Calculated properties

Q: What does r2SCAN give for wurtzite-structure Al<sub>0.75</sub>Sc<sub>0.25</sub>N with 12.5% cation-site occupancy by zirconium and 4.17% charge-compensating metal-site vacancies (stress-free, one quasi-random Al28Sc12Zr6N48 cell, uniform polarization reversal through the layered hexagonal structure) (remark: the same calculation in r2SCAN+rVV10 missed its lab check; real films switch at far lower fields)?
A: The forward intrinsic coercive field (maximum-slope estimate from the switching path) is 10.9 MV/cm and the intrinsic coercive field from max. dE/dP along the path, backward switching is 10.1 MV/cm.

Q: What does r2SCAN give for AlN (wurtzite), Zn content 16.7% and Ti content 16.7% of cation sites (stress-free, one quasi-random Al32Zn8Ti8N48 cell, uniform polarization reversal through the layered hexagonal structure) (remark: the same calculation in r2SCAN+rVV10 missed its lab check; real films switch at far lower fields)?
A: The forward intrinsic coercive field (maximum-slope estimate from the switching path) is 22.1 MV/cm and the intrinsic coercive field from max. dE/dP along the path, backward switching is 21.5 MV/cm.